DFT results

| Compound | Symmetry | Functional | Remark | E_f [eV per atom] | experimental value |
|---|---|---|---|---|---|
| AgAlIBr3 | P1 | PET-MAD-S 1.6 (machine-learned potential) | - | -1.1 | - |
| NbSe2 | Pa-3 | HSE06+D3(BJ) | doubtful: it includes the strain energy of another functional's geometry | -0.5 | - |
| Pb2Y2ZnW2O12 | R-3 | DFT-r2SCAN | doubtful: it includes the strain energy of another functional's geometry | -2.5 | - |
| Sr4Al5Ga | Amm2 | WC | doubtful: it includes the strain energy of another functional's geometry | -0.2 | - |
| Y4AsSb2Se | P2/m | DFT-HSE06 | - | -1.7 | - |
| PdCu2Zn2 | R-3m | DFT-HSE06 | doubtful: it includes the strain energy of another functional's geometry | -0.3 | - |
| CaWO4 | I41/a | DFT-PBEsol | - | -2.7 | formation enthalpy -387 kcal/mol (298 K) |
| Ti2NbCrC3 | Cm | PET-OMat-S (machine-learned potential) | - | -0.6 | - |
| PdPtB | Cm | DFT-PBEsol | - | -0.3 | - |
| Pt2Cu3Au3 | P2/m | DFT-r2SCAN | - | 0.0 | - |
| NaYSn2O6 | P4/mmm | SevenNet-l3i5+D3(BJ) (machine-learned potential) | - | -2.1 | - |
| Ti2InGa | P4/mmm | DFT-r2SCAN | - | -0.4 | - |
| Ag2AlInSTe3 | P1 | DFT (LDA) | doubtful: it includes the strain energy of another functional's geometry | -0.3 | - |
| CuGeF6 | R-3 | WC | doubtful: it includes the strain energy of another functional's geometry | -2.0 | - |
| BaYSe2F | P4/mmm | DFT-HSE06 | - | -2.8 | - |
| CaFePtSi2 | I-4m2 | DFT-PBEsol | - | -0.8 | - |
| FeRh2Zn | P4/mmm | WC | doubtful: it includes the strain energy of another functional's geometry | -0.2 | - |
| NbHf2TaSi4 | Pmmm | DFT-r2SCAN | - | -0.3 | - |
| Zn2NF | Fd-3m | DFT-PBEsol | - | -0.7 | - |
| Sc2PdAu | P4/mmm | DFT (LDA) | doubtful: it includes the strain energy of another functional's geometry | -0.9 | - |
| RbNaNiO2 | C2/m | PBE+U | - | -1.2 | - |
| PtS | F-43m | DFT-PBEsol | - | 0.0 | PtS (cooperite (B17), P42/mmc): formation enthalpy -83.1 kJ/mol, or -0.431 eV/atom (298 K) |
| La2AgAuGa4 | Amm2 | DFT-r2SCAN | - | -0.6 | - |
| TiCr2RuC2 | P6_3/mmc | DFT-r2SCAN | doubtful: it includes the strain energy of another functional's geometry | -0.2 | - |